Calculated properties

We ran SCAN on a neutral Ni-on-Ag antisite in Ni2AgAl3 [P3m1] (24-atom cell, from the pure elements) (remark: doubtful: it includes the strain energy of another functional's geometry) and found that its defect formation energy is 0.0 eV.

When neutral Kr at an interstitial site in H4CoO2Br2 [C2/m, #12] (27-atom cell, from the pure elements) is calculated with r2SCAN (remark: doubtful: it includes the strain energy of another functional's geometry), the defect formation energy is 1.7 eV.

We ran MACE-MPA-0 (machine-learned potential) on a neutral Mo vacancy (site 1 of 2) in TaWMo2N4 [C2] (24-atom cell, from the pure elements) and found that its defect formation energy is 0.3 eV.

When a neutral In-site vacancy (6-fold site) in MgSnIn4Se8 [R3m, #160] (28-atom cell, from the pure elements) is calculated with PBEsol, the defect formation energy is 1.5 eV.

When a neutral Pt-site vacancy (site 1 of 4) in Ca3LaPt8 [P3m1, #156] (36-atom cell, from the pure elements) is calculated with PBEsol, the defect formation energy is 1.6 eV.

When a neutral Zr self-interstitial in Zr4O [R-3, #148] (30-atom cell, Zr-rich) is calculated with PBEsol, the defect formation energy is 2.8 eV.

We ran r2SCAN on a neutral S-site vacancy in Zr2CuS4 [I41/amd, #141] (28-atom cell, from the pure elements) and found that its defect formation energy is 4.6 eV.

When a neutral Au-site vacancy (site 4 of 4) in Pd2Au8Al [P-1, #2] (33-atom cell, from the pure elements) is calculated with PBEsol, the defect formation energy is 0.6 eV.

When a neutral Se antisite on the Sb site (next to 1 S) in Sb6S2Se2Te5 [P-1, #2] (30-atom cell, from the pure elements) is calculated with BEEF-vdW (remark: doubtful: it includes the strain energy of another functional's geometry), the defect formation energy is 1.0 eV.

When a neutral Co-on-Si antisite (site 2 of 3) in Ca2CoPt3Si4 [P-4m2] (30-atom cell, from the pure elements) is calculated with LDA (remark: doubtful: it includes the strain energy of another functional's geometry), the defect formation energy is 1.6 eV.

We ran PBEsol on a neutral Cu-site vacancy in CuBi3O6 [P2/m, #10] (40-atom cell, from the pure elements) and found that its defect formation energy is 2.8 eV.

We ran SOGGA11 on neutral Cu at an interstitial site in Au2SnSb2 [R-3m, #166] (35-atom cell, from the pure elements) (remark: doubtful: it includes the strain energy of another functional's geometry) and found that its defect formation energy is 0.4 eV.

When a neutral Sc vacancy in MgSc2ZrO [P4/mmm] (40-atom cell, from the pure elements) is calculated with HSE06 (remark: doubtful: it includes the strain energy of another functional's geometry), the defect formation energy is 1.6 eV.

We ran SevenNet-0 (machine-learned potential) on a neutral Ir-site vacancy in Mg3Ir2RhSn3 [P-62m, #189] (27-atom cell, from the pure elements) and found that its defect formation energy is 1.0 eV.

We ran PBEsol on a neutral Sr-site vacancy (16-fold site) in SrZnGa [Imm2, #44] (24-atom cell, from the pure elements) and found that its defect formation energy is 2.3 eV.

When neutral C at an interstitial site in CaRu2P2 [I4/mmm, #139] (25-atom cell, from the pure elements) is calculated with r²SCAN+rVV10, the defect formation energy is 2.0 eV.